Task: estimate the r²SCAN+rVV10 result for SnS2(0001) [P-3m1] on MgTe(10-10) [P63mc].
Answer: work per unit area to separate the interface into two free surfaces 0.157 J m-2, shortest distance across the interface 2.79 Å and interface dipole Δ -0.449 eV

Task: estimate the r²SCAN+rVV10 with HSE06 band edges result for R-3 CaPtF6(01-12) on P-4m2 InGaP2(100) [zincblende (110)].
Answer: VBO (CaPtF6 relative to InGaP2) -3.75 eV and CBO (CaPtF6 relative to InGaP2) -0.882 eV

Task: estimate the r²SCAN+rVV10 result for Mg(0001) [P63/mmc] on 6H SiC(0001)B (remark: this method failed a lab check: work of separation).
Answer: work per unit area to separate the interface into two free surfaces 3.07 J m-2

Task: estimate the r²SCAN+rVV10 result for Fm-3m Ir(111) on P63/mmc Mg(0001).
Answer: work per unit area to separate the interface into two free surfaces 3.53 J m-2, shortest distance across the interface 2.54 Å and Φ(Ir) − Φ(Mg) 1.75 eV

Q: What does r²SCAN+rVV10 give for MgO(100) [Fm-3m] on HfSe3(001) [P21/m]?
A: The work per unit area to separate the interface into two free surfaces is 0.339 J m-2, the shortest distance across the interface is 3.20 Å and the interface dipole Δ is -0.0697 eV.

Task: estimate the r²SCAN+rVV10 result for SiSe2(010) [Ibam] on TiCoSb(110) [F-43m], lattice match 2.
Answer: work per unit area to separate the interface into two free surfaces 0.862 J m-2, shortest distance across the interface 2.27 Å and interface dipole Δ 0.0564 eV

Q: What does r²SCAN+rVV10 with HSE06 band edges give for GaN(0001)A [P63mc] on Li2O(111) [Fm-3m]?
A: The VBO (GaN relative to Li2O) is 1.70 eV and the CBO (GaN relative to Li2O) is -1.76 eV.

Q: What does r²SCAN+rVV10 give for IrF3(01-12) [R-3c] on SnWO4(010) [Pnna]?
A: The work per unit area to separate the interface into two free surfaces is 1.61 J m-2, the shortest distance across the interface is 2.21 Å and the interface dipole Δ is 2.90 eV.